DFT results

Compound, Case, Functional, Average QTAIM atomic charge of Co [e], Average QTAIM atomic charge of Hf [e], Average QTAIM atomic charge of Zr [e], Average QTAIM atomic charge of O [e]
non-polar orthorhombic (Pbcn) Hf0.5Zr0.5O2 with Co on 3.12% of the cation sites and compensating vacancies on 1.56% of the O sites, "stress-free, one quasi-random Zr16Hf15CoO63 cell", r2SCAN+rVV10, 1.38, 2.73, 2.69, -1.36